At the PBEsol on r²SCAN geometries level, Be migration by the vacancy mechanism in Ta2C in P-3m1 (on Ta's site, paired with a vacancy of Ta) (remark: the same calculation in r2SCAN missed its lab check) shows a diffusion activation energy at constant vacancy concentration of 2.35 eV.
At the r²SCAN level, vacancy-mediated chromium diffusion in molybdenum monocarbide in P-6m2, hexagonal (substitutional on the Mo site, paired with V_Mo) (remark: this method missed its lab check) shows a diffusion activation energy at constant vacancy concentration of 2.88 eV.
At the RPBE on r²SCAN geometries level, Ti migration by the vacancy mechanism in RhSi in Pnma (on Rh's site, paired with a vacancy of Rh, axes b < a < c) (remark: the same calculation in r2SCAN missed its lab check; an upper bound) shows a diffusion activation energy at constant vacancy concentration of 2.46 eV.
At the RPBE on r²SCAN geometries level, vacancy-mediated hafnium diffusion in nickel disilicide in Fm-3m, cubic (substitutional on the Ni site, paired with V_Ni) (remark: the same calculation in r2SCAN missed its lab check) shows a diffusion activation energy at constant vacancy concentration of 1.48 eV.
At the optB86b-vdW on r²SCAN geometries level, vacancy-mediated niobium diffusion in Ti2CN in I4_1/amd, tetragonal (ordered alloy, substitutional on the Ti site, paired with a Ti vacancy) (remark: the same calculation in r2SCAN missed its lab check) shows a diffusion activation energy at constant vacancy concentration of 4.48 eV.
At the PBEsol on r²SCAN geometries level, Cd migration by the vacancy mechanism in Nb4N3 in I4/mmm (on Nb's site, paired with a vacancy of Nb) (remark: the same calculation in r2SCAN missed its lab check) shows a diffusion activation energy at constant vacancy concentration of 3.26 eV.
According to optB86b-vdW on r²SCAN geometries, vacancy-mediated platinum diffusion in molybdenum monophosphide in P-6m2, hexagonal (substitutional on the Mo site, paired with V_Mo) (remark: the same calculation in r2SCAN missed its lab check; a structure wasn't relaxed in its final electronic state; a saddle isn't fully relaxed; an upper bound) has a diffusion activation energy at constant vacancy concentration of 3.51 eV.
According to PBEsol on r²SCAN geometries, vacancy-mediated cobalt diffusion in iridium monosilicide in Pnma, orthorhombic (at an Ir lattice site with a paired Ir vacancy, cell axes ordered b < a < c) (remark: the same calculation in r2SCAN missed its lab check) has a diffusion activation energy at constant vacancy concentration of 2.84 eV.
At the optB86b-vdW on r²SCAN geometries level, Zr migration by the vacancy mechanism in TaSi2 in P6222 (on Ta's site, paired with a vacancy of Ta) (remark: the same calculation in r2SCAN missed its lab check; an upper bound) shows a diffusion activation energy at constant vacancy concentration of 5.37 eV.
According to RPBE on r²SCAN geometries, Rh migration by the vacancy mechanism in TiN in Fm-3m (on N's site, paired with a vacancy of N) (remark: the same calculation in r2SCAN missed its lab check) has a diffusion activation energy at constant vacancy concentration of 2.94 eV.
According to PBEsol on r²SCAN geometries, vacancy-mediated bismuth diffusion in cobalt disilicide in Fm-3m, cubic (substitutional on the Si site, paired with V_Si) (remark: the same calculation in r2SCAN missed its lab check) has a diffusion activation energy at constant vacancy concentration of 0.31 eV.
According to PBEsol on r²SCAN geometries, Ca migration by the vacancy mechanism in Ta2AlC in P63/mmc (starting from Ca on Al's site and a vacancy of Al, whose lowest pair has Ca moved to Ta's site) (remark: the same calculation in r2SCAN missed its lab check; an upper bound) has a diffusion activation energy at constant vacancy concentration of 0.81 eV.
At the RPBE on r²SCAN geometries level, Zr migration by the vacancy mechanism in HfN in Fm-3m (on Hf's site, paired with a vacancy of Hf) (remark: the same calculation in r2SCAN missed its lab check) shows a diffusion activation energy at constant vacancy concentration of 4.44 eV.
According to optB86b-vdW on r²SCAN geometries, vacancy-mediated calcium diffusion in dinickel silicide in Pnma, orthorhombic (at a Ni lattice site with a paired Ni vacancy, cell axes ordered b < a < c) (remark: the same calculation in r2SCAN missed its lab check; an upper bound) has a diffusion activation energy at constant vacancy concentration of 1.18 eV.
According to PBEsol on r²SCAN geometries, vacancy-mediated gold diffusion in tantalum(III) nitride in P-62m, hexagonal (substitutional on the Ta site, paired with V_Ta) (remark: the same calculation in r2SCAN missed its lab check; may not be converged with the cell's size) has a diffusion activation energy at constant vacancy concentration of 3.84 eV.
According to r²SCAN, vacancy-mediated titanium diffusion in hafnium(IV) carbide in Fm-3m, cubic (substitutional on the Hf site, paired with V_Hf) (remark: this method missed its lab check; a lower path may be missing) has a diffusion activation energy at constant vacancy concentration of 5.08 eV.
According to r²SCAN, vacancy-mediated aluminum diffusion in ruthenium monosilicide in Pm-3m, cubic (substitutional on the Ru site, paired with V_Ru) (remark: this method missed its lab check; may not be converged with the cell's size; an upper bound) has a diffusion activation energy at constant vacancy concentration of 3.67 eV.
At the PBEsol on r²SCAN geometries level, vacancy-mediated antimony diffusion in vanadium aluminium carbide in P6_3/mmc, hexagonal (substitutional on the Al site, paired with V_Al) (remark: the same calculation in r2SCAN missed its lab check) shows a diffusion activation energy at constant vacancy concentration of 0.35 eV.
According to PBEsol on r²SCAN geometries, Cd migration by the vacancy mechanism in WC in P-6m2 (on C's site, paired with a vacancy of C) (remark: the same calculation in r2SCAN missed its lab check; an upper bound) has a diffusion activation energy at constant vacancy concentration of 2.42 eV.
According to r²SCAN, vacancy-mediated cobalt diffusion in trimolybdenum silicide in Pm-3n, cubic (substitutional on the Mo site, paired with V_Mo) (remark: this method missed its lab check; an upper bound) has a diffusion activation energy at constant vacancy concentration of 1.99 eV.
At the PBEsol on r²SCAN geometries level, vacancy-mediated magnesium diffusion in niobium diboride in P6/mmm, hexagonal (substitutional on the Nb site, paired with V_Nb) (remark: the same calculation in r2SCAN missed its lab check) shows a diffusion activation energy at constant vacancy concentration of 6.49 eV.
According to PBEsol on r²SCAN geometries, vacancy-mediated ruthenium diffusion in OsAl in Pm-3m, cubic (substitutional on the Os site, paired with V_Os) (remark: the same calculation in r2SCAN missed its lab check; an upper bound) has a diffusion activation energy at constant vacancy concentration of 2.95 eV.
At the r²SCAN level, vacancy-mediated manganese diffusion in niobium disilicide in P6_222, hexagonal (substitutional on the Nb site, paired with V_Nb) (remark: this method missed its lab check; an upper bound; a lower path may be missing) shows a diffusion activation energy at constant vacancy concentration of 4.56 eV.
According to r²SCAN, vacancy-mediated bismuth diffusion in TiAlN2 in I4_1/amd, tetragonal (ordered alloy, substitutional on the N site, paired with a N vacancy) (remark: this method missed its lab check) has a diffusion activation energy at constant vacancy concentration of 2.37 eV.